Computed values

formula & space group & functional & shear modulus [GPa] & Young's modulus [GPa] & Poisson ratio & density [g/cm³] & hydrostatic bulk modulus [GPa] & universal anisotropy index \\
\hline
MoFePt6 & P4/mmm & DFT-r2SCAN & 100 & 267 & 0.33 & 18.3 & 260 & 0.44 \\